{"formula": "GeSiCSn", "sg": "P3m1", "xc": "GGA-PBEsol", "lowest ω_opt(Γ) (< 0 if imaginary) [cm^-1]": 74.79}
{"formula": "Zr2Au3Ag", "sg": "P4mm", "xc": "LDA", "DOS within ~0.2 eV of E_F [states/eV per atom]": 0.540}